[DD-PBE0 on HSE06 geometries] 2H-AlN, defect pair of a germanium substitutional on aluminum and a beryllium substitutional on aluminum, charge -1, spin 1/2, about Cs symmetry, nucleus: Al with 4 N at 1.86 to 1.90 Å, 3.16 Å from the atom with the most spin, mean of 2 alike (remark: this charge is never the stable one): ²⁷Al quadrupolar coupling constant = 1.83 MHz, site spin magnetisation (Voronoi-cell integration) = 0.011 electrons
[DD-PBE0 on HSE06 geometries] α-Al₂O₃ (R3̄c, #167), defect pair of a gallium substitutional on aluminum and a fluorine substitutional on oxygen, charge 0, spin 1/2, about C1 symmetry, nucleus: Al with 6 O at 1.82 to 1.99 Å, 3.62 Å from the atom with the most spin (remark: this charge is never the stable one): ²⁷Al quadrupolar coupling constant = -3.96 MHz, site spin magnetisation (Voronoi-cell integration) = 0.003 electrons